AlCo₅Li₂O₈ in Immm was studied in r2SCAN+U, where its theoretical electronic band gap equals 0.7 eV.